{"compound": "Zn2Hg3Te5", "space_group": "I-4m2", "system": "fixed Cd2Hg3Te5 cell", "method": "PET-OMat-S+D3(BJ) (machine-learned potential)", "elastic constant C44 [GPa]": 22.28, "Poisson's ratio (Hill average)": 0.252, "longitudinal speed of sound in a polycrystal [km/s]": 2.704, "transverse speed of sound in a polycrystal [km/s]": 1.557, "elastic Debye temperature [K]": 157.4}
{"compound": "LaCoGeN", "space_group": "P4/nmm", "method": "PET-OMat-S (machine-learned potential)", "elastic constant C44 [GPa]": 70.84, "Poisson's ratio (Hill average)": 0.287, "longitudinal speed of sound in a polycrystal [km/s]": 5.379, "transverse speed of sound in a polycrystal [km/s]": 2.940, "elastic Debye temperature [K]": 386.5}
{"compound": "LaLuCu2Ni2", "space_group": "P-3m1", "method": "PET-OMat-S (machine-learned potential)", "elastic constant C44 [GPa]": 22.00, "Poisson's ratio (Hill average)": 0.403, "longitudinal speed of sound in a polycrystal [km/s]": 3.515, "transverse speed of sound in a polycrystal [km/s]": 1.416, "elastic Debye temperature [K]": 181.1}
{"compound": "MoMnCo6", "space_group": "P-6m2", "method": "MACE-MPA-0 (machine-learned potential)", "elastic constant C44 [GPa]": 83.19, "Poisson's ratio (Hill average)": 0.267, "longitudinal speed of sound in a polycrystal [km/s]": 5.847, "transverse speed of sound in a polycrystal [km/s]": 3.297, "elastic Debye temperature [K]": 484.9}
{"compound": "Mg4S2SeTe", "space_group": "P-4m2", "method": "PET-OMAD-S (machine-learned potential)", "elastic constant C44 [GPa]": 19.18, "Poisson's ratio (Hill average)": 0.365, "longitudinal speed of sound in a polycrystal [km/s]": 4.727, "transverse speed of sound in a polycrystal [km/s]": 2.181, "elastic Debye temperature [K]": 247.4}
{"compound": "LiCu4S4", "space_group": "P-3m1", "method": "PET-OMat-S (machine-learned potential)", "elastic constant C44 [GPa]": 6.64, "Poisson's ratio (Hill average)": 0.361, "longitudinal speed of sound in a polycrystal [km/s]": 4.061, "transverse speed of sound in a polycrystal [km/s]": 1.895, "elastic Debye temperature [K]": 251.3}
{"compound": "VFe5Al4", "space_group": "P4/mmm", "method": "PBEsol", "elastic constant C44 [GPa]": 139.9, "Poisson's ratio (Hill average)": 0.252, "longitudinal speed of sound in a polycrystal [km/s]": 7.602, "transverse speed of sound in a polycrystal [km/s]": 4.377, "elastic Debye temperature [K]": 642.6}
{"compound": "WC-type MoC", "method": "MACE-MPA-0 (machine-learned potential)", "elastic constant C44 [GPa]": 111.2, "Poisson's ratio (Hill average)": 0.324, "longitudinal speed of sound in a polycrystal [km/s]": 8.020, "transverse speed of sound in a polycrystal [km/s]": 4.096, "elastic Debye temperature [K]": 628.4, "lab value": "MoC (hexagonal): Poisson's ratio 0.204; MoC (phase not stated): Debye temperature 620 K"}